At the Boltzmann equation in PET-MAD, on a structure that the potential relaxed and DFT didn't level, zinc germanium nitride (space group #33) (temperature: 300) shows a wave-like tunneling fraction of κL at 300 K from the Boltzmann transport equation with a machine learning potential of 0.40 %, a four-phonon scattering rate normalized to the total rate for heat-carrying phonons at 300 K (BTE with MLP force constants) of 3.5 %, a mean free path above which phonons carry half of the heat at 300 K (Boltzmann transport, machine-learned potential) of 451.0 nm, a lattice thermal conductivity κa at 300 K (Boltzmann transport, ML potential) of 66.56 W/(m·K), a MLIP-based phonon thermal conductivity in the b direction at 300 K from Boltzmann transport theory of 63.39 W/(m·K) and a c-axis lattice thermal conductivity at 300 K from the Boltzmann transport equation with a machine-learned potential of 70.65 W/(m·K).
At the Boltzmann equation in PET-MAD, on a structure that the potential relaxed and DFT didn't level, Nb2SiTe4 (space group #14) (temperature: 300) shows a wave-like tunneling fraction of κL at 300 K from the Boltzmann transport equation with a machine learning potential of 2.00 %, a four-phonon scattering rate normalized to the total rate for heat-carrying phonons at 300 K (BTE with MLP force constants) of 4.0 %, a mean free path above which phonons carry half of the heat at 300 K (Boltzmann transport, machine-learned potential) of 90.6 nm, a lattice thermal conductivity κa at 300 K (Boltzmann transport, ML potential) of 12.85 W/(m·K), a MLIP-based phonon thermal conductivity in the b direction at 300 K from Boltzmann transport theory of 11.81 W/(m·K) and a c-axis lattice thermal conductivity at 300 K from the Boltzmann transport equation with a machine-learned potential of 1.85 W/(m·K).
According to Boltzmann equation in PET-MAD, on a structure that the potential relaxed and DFT didn't, YSiO (space group #166) (temperature: 300) has a wave-like tunneling fraction of κL at 300 K from the Boltzmann transport equation with a machine learning potential of 0.88 %, a four-phonon scattering rate normalized to the total rate for heat-carrying phonons at 300 K (BTE with MLP force constants) of 4.2 %, a mean free path above which phonons carry half of the heat at 300 K (Boltzmann transport, machine-learned potential) of 35.1 nm, a lattice thermal conductivity κa at 300 K (Boltzmann transport, ML potential) of 17.27 W/(m·K), a MLIP-based phonon thermal conductivity in the b direction at 300 K from Boltzmann transport theory of 17.27 W/(m·K) and a c-axis lattice thermal conductivity at 300 K from the Boltzmann transport equation with a machine-learned potential of 8.23 W/(m·K).
According to Boltzmann equation in PET-MAD, on a structure that the potential relaxed and DFT didn't, SnSi3 (space group #122) (temperature: 300) has a wave-like tunneling fraction of κL at 300 K from the Boltzmann transport equation with a machine learning potential of 0.37 %, a four-phonon scattering rate normalized to the total rate for heat-carrying phonons at 300 K (BTE with MLP force constants) of 6.6 %, a mean free path above which phonons carry half of the heat at 300 K (Boltzmann transport, machine-learned potential) of 1025.5 nm, a lattice thermal conductivity κa at 300 K (Boltzmann transport, ML potential) of 41.42 W/(m·K), a MLIP-based phonon thermal conductivity in the b direction at 300 K from Boltzmann transport theory of 41.42 W/(m·K) and a c-axis lattice thermal conductivity at 300 K from the Boltzmann transport equation with a machine-learned potential of 38.06 W/(m·K).
According to Boltzmann equation in PET-MAD, on a structure that the potential relaxed and DFT didn't, AlZnGeP3 (space group #8) (temperature: 300) has a wave-like tunneling fraction of κL at 300 K from the Boltzmann transport equation with a machine learning potential of 0.19 %, a four-phonon scattering rate normalized to the total rate for heat-carrying phonons at 300 K (BTE with MLP force constants) of 7.6 %, a mean free path above which phonons carry half of the heat at 300 K (Boltzmann transport, machine-learned potential) of 419.5 nm, a lattice thermal conductivity κa at 300 K (Boltzmann transport, ML potential) of 29.00 W/(m·K), a MLIP-based phonon thermal conductivity in the b direction at 300 K from Boltzmann transport theory of 33.88 W/(m·K) and a c-axis lattice thermal conductivity at 300 K from the Boltzmann transport equation with a machine-learned potential of 27.54 W/(m·K).
At the Boltzmann equation in PET-MAD, on a structure that the potential relaxed and DFT didn't level, AlCu2BSe4 (space group #82) (temperature: 300) shows a wave-like tunneling fraction of κL at 300 K from the Boltzmann transport equation with a machine learning potential of 2.87 %, a four-phonon scattering rate normalized to the total rate for heat-carrying phonons at 300 K (BTE with MLP force constants) of 9.1 %, a mean free path above which phonons carry half of the heat at 300 K (Boltzmann transport, machine-learned potential) of 110.6 nm, a lattice thermal conductivity κa at 300 K (Boltzmann transport, ML potential) of 4.63 W/(m·K), a MLIP-based phonon thermal conductivity in the b direction at 300 K from Boltzmann transport theory of 4.63 W/(m·K) and a c-axis lattice thermal conductivity at 300 K from the Boltzmann transport equation with a machine-learned potential of 5.30 W/(m·K).
According to Boltzmann equation in PET-MAD, on a structure that the potential relaxed and DFT didn't, cuprous aluminate (space group #166) (temperature: 300) has a wave-like tunneling fraction of κL at 300 K from the Boltzmann transport equation with a machine learning potential of 0.30 %, a four-phonon scattering rate normalized to the total rate for heat-carrying phonons at 300 K (BTE with MLP force constants) of 7.8 %, a mean free path above which phonons carry half of the heat at 300 K (Boltzmann transport, machine-learned potential) of 98.5 nm, a lattice thermal conductivity κa at 300 K (Boltzmann transport, ML potential) of 51.64 W/(m·K), a MLIP-based phonon thermal conductivity in the b direction at 300 K from Boltzmann transport theory of 51.64 W/(m·K) and a c-axis lattice thermal conductivity at 300 K from the Boltzmann transport equation with a machine-learned potential of 81.02 W/(m·K). Measurements on it find a thermal conductivity of 3.5 W/(m K) (delafossite, 298 K, bulk material).
At the Boltzmann equation in PET-MAD, on a structure that the potential relaxed and DFT didn't level, ZnMg3O4 (space group #221) (temperature: 300) shows a wave-like tunneling fraction of κL at 300 K from the Boltzmann transport equation with a machine learning potential of 3.44 %, a four-phonon scattering rate normalized to the total rate for heat-carrying phonons at 300 K (BTE with MLP force constants) of 7.3 %, a mean free path above which phonons carry half of the heat at 300 K (Boltzmann transport, machine-learned potential) of 66.5 nm, a lattice thermal conductivity κa at 300 K (Boltzmann transport, ML potential) of 19.29 W/(m·K), a MLIP-based phonon thermal conductivity in the b direction at 300 K from Boltzmann transport theory of 19.29 W/(m·K) and a c-axis lattice thermal conductivity at 300 K from the Boltzmann transport equation with a machine-learned potential of 19.29 W/(m·K).
According to Boltzmann equation in PET-OMat, on a structure that the potential relaxed and DFT didn't, vanadium(III) oxyfluoride (space group #62) (temperature: 300) has a wave-like tunneling fraction of κL at 300 K from the Boltzmann transport equation with a machine learning potential of 4.78 %, a four-phonon scattering rate normalized to the total rate for heat-carrying phonons at 300 K (BTE with MLP force constants) of 5.4 %, a mean free path above which phonons carry half of the heat at 300 K (Boltzmann transport, machine-learned potential) of 21.3 nm, a lattice thermal conductivity κa at 300 K (Boltzmann transport, ML potential) of 6.05 W/(m·K), a MLIP-based phonon thermal conductivity in the b direction at 300 K from Boltzmann transport theory of 19.58 W/(m·K) and a c-axis lattice thermal conductivity at 300 K from the Boltzmann transport equation with a machine-learned potential of 5.65 W/(m·K).
According to Boltzmann equation in PET-MAD, on a structure that the potential relaxed and DFT didn't, ScAgTe2 (space group #160) (temperature: 300) has a wave-like tunneling fraction of κL at 300 K from the Boltzmann transport equation with a machine learning potential of 5.01 %, a four-phonon scattering rate normalized to the total rate for heat-carrying phonons at 300 K (BTE with MLP force constants) of 15.1 %, a mean free path above which phonons carry half of the heat at 300 K (Boltzmann transport, machine-learned potential) of 40.9 nm, a lattice thermal conductivity κa at 300 K (Boltzmann transport, ML potential) of 2.02 W/(m·K), a MLIP-based phonon thermal conductivity in the b direction at 300 K from Boltzmann transport theory of 2.02 W/(m·K) and a c-axis lattice thermal conductivity at 300 K from the Boltzmann transport equation with a machine-learned potential of 1.20 W/(m·K).
According to Boltzmann equation in PET-OMat, on a structure that the potential relaxed and DFT didn't, MoAlO3 (space group #160) (temperature: 300, grain: 20) has a wave-like tunneling fraction of κL at 300 K from the Boltzmann transport equation with a machine learning potential of 0.41 %, a four-phonon scattering rate normalized to the total rate for heat-carrying phonons at 300 K (BTE with MLP force constants) of 2.0 %, a mean free path above which phonons carry half of the heat at 300 K (Boltzmann transport, machine-learned potential) of 97.0 nm, a lattice thermal conductivity κa at 300 K (Boltzmann transport, ML potential) of 61.36 W/(m·K), a MLIP-based phonon thermal conductivity in the b direction at 300 K from Boltzmann transport theory of 61.36 W/(m·K) and a c-axis lattice thermal conductivity at 300 K from the Boltzmann transport equation with a machine-learned potential of 37.36 W/(m·K).
At the Boltzmann equation in PET-OMat, on a structure that the potential relaxed and DFT didn't level, Gd2O2Te (space group I4/mmm) (temperature: 300) shows a wave-like tunneling fraction of κL at 300 K from the Boltzmann transport equation with a machine learning potential of 1.43 %, a four-phonon scattering rate normalized to the total rate for heat-carrying phonons at 300 K (BTE with MLP force constants) of 11.5 %, a mean free path above which phonons carry half of the heat at 300 K (Boltzmann transport, machine-learned potential) of 20.1 nm, a lattice thermal conductivity κa at 300 K (Boltzmann transport, ML potential) of 11.62 W/(m·K), a MLIP-based phonon thermal conductivity in the b direction at 300 K from Boltzmann transport theory of 11.62 W/(m·K) and a c-axis lattice thermal conductivity at 300 K from the Boltzmann transport equation with a machine-learned potential of 3.80 W/(m·K).